Simulation summary

[phonons alone in PBEsol, with the spins held in order, at 300 K] Fe2CoAl [Immm]: phonon-limited mean free path of electrons at 300 K = 10.8 nm, phonon-limited resistivity at 300 K = 10.82 μΩ cm
[phonons alone in PBEsol, with the spins held in order, at 300 K] Fe3Pd [Fm-3m]: phonon-limited mean free path of electrons at 300 K = 48.1 nm, phonon-limited resistivity at 300 K = 4.18 μΩ cm
[phonons alone in PBEsol, with the spins held in order, at 300 K] FeNi2Pt [P42/mmc, #131]: phonon-limited mean free path of electrons at 300 K = 35.5 nm, phonon-limited resistivity at 300 K = 4.47 μΩ cm
[phonons alone in PBEsol, with the spins held in order, at 300 K] FeNi2 [P4/mmm, #123]: phonon-limited mean free path of electrons at 300 K = 58.8 nm, phonon-limited resistivity at 300 K = 2.46 μΩ cm
[phonons alone in PBEsol, with the spins held in order, at 300 K] MnPd7 [Fm-3m, #225]: phonon-limited mean free path of electrons at 300 K = 18.4 nm, phonon-limited resistivity at 300 K = 7.29 μΩ cm
[phonons alone in PBEsol, with the spins held in order, at 300 K] Fe3Ir [Fm-3m, #225]: phonon-limited mean free path of electrons at 300 K = 8.2 nm, phonon-limited resistivity at 300 K = 18.13 μΩ cm
[phonons alone in PBEsol, with the spins held in order, at 300 K] Fe14CoAl [Cmmm]: phonon-limited mean free path of electrons at 300 K = 6.7 nm, phonon-limited resistivity at 300 K = 20.75 μΩ cm
[phonons alone in PBEsol, with the spins held in order, at 300 K] Fe7GaAl4 [P-3m1, #164]: phonon-limited mean free path of electrons at 300 K = 7.8 nm, phonon-limited resistivity at 300 K = 24.69 μΩ cm
[phonons alone in PBEsol, with the spins held in order, at 300 K] MnCo2Al4 [R-3m, #166]: phonon-limited mean free path of electrons at 300 K = 10.4 nm, phonon-limited resistivity at 300 K = 15.67 μΩ cm
[phonons alone in PBEsol, with the spins held in order, at 300 K] FeCo4Al [C2/m, #12]: phonon-limited mean free path of electrons at 300 K = 20.4 nm, phonon-limited resistivity at 300 K = 7.37 μΩ cm
[phonons alone in PBEsol, with the spins held in order, at 300 K] Ni3Cu [Pm-3m]: phonon-limited mean free path of electrons at 300 K = 50.9 nm, phonon-limited resistivity at 300 K = 2.35 μΩ cm
[phonons alone in PBEsol, with the spins held in order, at 300 K] NiAs-type manganese bismuthide (remark: relaxed again to a c axis 7% shorter than its try's): phonon-limited mean free path of electrons at 300 K = 10.3 nm, phonon-limited resistivity at 300 K = 15.09 μΩ cm [measured: resistivity = 55 μΩ cm (low-temperature phase, NiAs type, single crystal, 298 K)]